WC+SOC run on SrCu2S2 (space group No. 164) finished: calculated Eg = 0.75 eV
HSE06 run on ThCdNAs (space group No. 166), +1.5% uniaxial strain along [11-20] finished: unit-cell parameter c = 32.83 angstrom, crystal density = 8.586 g cm⁻³, ⟨dNN⟩ = 2.442 angstrom, shortest Th–neighbor distance in the first coordination shell = 2.270 angstrom, longest Th–X distance (X = first-shell neighbor) = 2.494 angstrom, ⟨ε⊥⟩ = -0.427 %
r²SCAN run on α-ThSi2-type LaGe2 (space group I41/amd), +1% uniaxial strain along [001] (remark: without LO-TO splitting) finished: highest phonon wavenumber at q = 0 (without LO–TO splitting) = 201 cm⁻¹
r²SCAN run on LaFeAl4Ge2 (space group R-3m) finished: ΔEf = -0.31 eV per atom
PBEsol run on HfSn3S5Se3 (space group No. 160) finished: C33 = 74.28 GPa, C44 = 20.17 GPa, Poisson's ratio νH in the Hill approximation = 0.246, polycrystalline longitudinal sound velocity = 3.590 km s⁻¹, transverse sound velocity vt of the polycrystalline aggregate = 2.083 km s⁻¹, θD from elastic constants = 237.9 K
r²SCAN run on Li2BaSnO4 (space group No. 121) finished: volume = 14.0 Å³ per atom
HSE06 run on Pb4Se3S5 (space group No. 8) finished: excess enthalpy over a mechanical mixture of Fd-3m PbS2 and Fd-3m PbSe2 = 1.499 meV atom⁻¹
r2SCAN+D3(BJ) run on C2H3AgClN (space group No. 11) (remark: doubtful) finished: longest Cl–X distance (X = first-shell neighbor) = 2.698 angstrom